Q: What does DFT (r2SCAN) give for Nb3P [I-4]?
A: The minimum over directions of the phonon-limited resistivity ρ at 300 K (r2SCAN, with SOC correction if any) is 232.31 micro-ohm cm.

Q: What does r²SCAN with independent particles and HSE06's gap, where absorption reaches 1 per μm give for W7Te6S8 [P-6]?
A: The E(α = 1 μm⁻¹) is 1.35 eV.